Computed values

With DFT-r2SCAN, we obtain for YNbO4 (C2/m) an average Bader charge of Y of 2.26 e, an average Bader charge of Nb of 2.85 e and an average Bader charge of O of -1.28 e.
Calculations on BaAu2SiS4 (I222) with r²SCAN+rVV10 yield an average Bader charge of Ba of 1.56 e, an average Bader charge of Au of 0.09 e, an average Bader charge of Si of 2.65 e and an average Bader charge of S of -1.10 e.
With r²SCAN+rVV10, we obtain for Sr2SbCl (I41/amd) an average Bader charge of Sr of 1.46 e, an average Bader charge of Sb of -2.00 e and an average Bader charge of Cl of -0.92 e.
Calculations on MgZn4Ga4 (I4/mmm) with DFT-r2SCAN yield an average Bader charge of Mg of 1.56 e, an average Bader charge of Zn of -0.06 e and an average Bader charge of Ga of -0.33 e.
Calculations on Zr4Ni3Al16 (P4/mmm) with DFT-r2SCAN yield an average Bader charge of Zr of 1.01 e, an average Bader charge of Ni of -3.32 e and an average Bader charge of Al of 0.37 e.
With DFT-r2SCAN, we obtain for SrAl (Cmcm) an average Bader charge of Sr of 1.29 e and an average Bader charge of Al of -1.29 e.
With DFT-r2SCAN, we obtain for VMn4Ga3 (P4/mmm) an average Bader charge of V of 0.61 e, an average Bader charge of Mn of 0.15 e and an average Bader charge of Ga of -0.40 e.
Calculations on La2Mg4RuCu (Amm2) with DFT-r2SCAN yield an average Bader charge of La of 1.03 e, an average Bader charge of Mg of 0.96 e, an average Bader charge of Ru of -3.37 e and an average Bader charge of Cu of -2.53 e.
With DFT-r2SCAN, we obtain for Na2SrMg(PO4)2 (C2/c) an average Bader charge of Na of 0.89 e, an average Bader charge of Sr of 1.68 e, an average Bader charge of Mg of 1.79 e, an average Bader charge of P of 3.87 e and an average Bader charge of O of -1.63 e.
With r²SCAN+U, we obtain for Sr2Cu(PO4)2 (C2/m) an average Bader charge of Sr of 1.70 e, an average Bader charge of Cu of 1.27 e, an average Bader charge of P of 3.86 e and an average Bader charge of O of -1.55 e.
With DFT-r2SCAN, we obtain for ZrNi12 (I4/mmm) an average Bader charge of Zr of 1.83 e and an average Bader charge of Ni of -0.15 e.
With DFT-r2SCAN, we obtain for V12FeSn3 (Pmmm) an average Bader charge of V of 0.41 e, an average Bader charge of Fe of -1.20 e and an average Bader charge of Sn of -1.23 e.
With DFT-r2SCAN, we obtain for Sc5Mg4Ti (P4/mmm) an average Bader charge of Sc of 0.82 e, an average Bader charge of Mg of -0.59 e and an average Bader charge of Ti of -1.78 e.
With r²SCAN+rVV10, we obtain for La4NSe2S (P2/m) an average Bader charge of La of 1.57 e, an average Bader charge of N of -1.89 e, an average Bader charge of Se of -1.41 e and an average Bader charge of S of -1.56 e.
With DFT-r2SCAN, we obtain for GaS (Pnnm) an average Bader charge of Ga of 0.93 e and an average Bader charge of S of -0.93 e.
Calculations on Mo2SBr2 (Cmcm) with r²SCAN+rVV10 yield an average Bader charge of Mo of 0.95 e, an average Bader charge of S of -0.91 e and an average Bader charge of Br of -0.49 e.
With r²SCAN+rVV10, we obtain for Ag3TeS3I (R3m) an average Bader charge of Ag of 0.41 e, an average Bader charge of Te of 1.13 e, an average Bader charge of S of -0.64 e and an average Bader charge of I of -0.42 e.
Calculations on Ca2IrCdN (P4/mmm) with DFT-r2SCAN yield an average Bader charge of Ca of 1.37 e, an average Bader charge of Ir of -0.53 e, an average Bader charge of Cd of -0.85 e and an average Bader charge of N of -1.37 e.
Calculations on Na2CeO3 (C2/m) with DFT-r2SCAN yield an average Bader charge of Na of 0.87 e, an average Bader charge of Ce of 2.26 e and an average Bader charge of O of -1.33 e.
Calculations on SrCa8Ir2 (C2/m) with DFT-r2SCAN yield an average Bader charge of Sr of 0.66 e, an average Bader charge of Ca of 0.82 e and an average Bader charge of Ir of -3.33 e.
Calculations on IrZn8 (I4/mmm) with DFT-r2SCAN yield an average Bader charge of Ir of -1.06 e and an average Bader charge of Zn of 0.13 e.
With r²SCAN+rVV10, we obtain for TlCuZrTe2Se (Cmcm) an average Bader charge of Tl of 0.56 e, an average Bader charge of Cu of 0.23 e, an average Bader charge of Zr of 1.84 e, an average Bader charge of Te of -0.82 e and an average Bader charge of Se of -0.99 e.
Calculations on TiBe12 (I4/mmm) with DFT-r2SCAN yield an average Bader charge of Ti of 1.30 e and an average Bader charge of Be of 0.93 e.
With DFT-r2SCAN, we obtain for YMg8Cu4 (I4/mmm) an average Bader charge of Y of 1.35 e, an average Bader charge of Mg of 1.24 e and an average Bader charge of Cu of -2.75 e.